Task: estimate the HSE06 hybrid DFT result for the point defect Ir$_\text{i}$ in monoclinic HfO$_2$ (total spin moment of 0 μB in the +3 charge state and 1 μB in the +2 charge state) (remark: a lower electronic state was found; such energies were too low in their lab check).
Answer: vertical emission energy if radiative (electron capture at charge +3) 1.24 eV and vertical photoionization energy (electron release from charge +2) 5.67 eV